Simulation summary

Within r²SCAN+rVV10, a metal-ferroelectric-metal stack of (001)-oriented P4mm BaTiO₃ and Pt(001) electrodes at zero bias (17-cation-plane film, BaO termination, fcc Pt strained to fit the film, abrupt single-domain, full Ca replacement of the outermost cations at the top interface, P away from the top interface, planes counted from the top interface, which P points away from) (remark: not checked against measurements) is found to have a layer-resolved out-of-plane cation–anion polar shift (cation layer 1) of 0.47 Å, a layer-resolved out-of-plane cation–anion polar shift (cation layer 2) of 0.11 Å, a layer-resolved out-of-plane cation–anion polar shift (cation layer 3) of 0.19 Å, a layer-resolved out-of-plane cation–anion polar shift (cation layer 4) of 0.14 Å, a layer-resolved out-of-plane cation–anion polar shift (cation layer 5) of 0.15 Å and a layer-resolved out-of-plane cation–anion polar shift (cation layer 6) of 0.15 Å.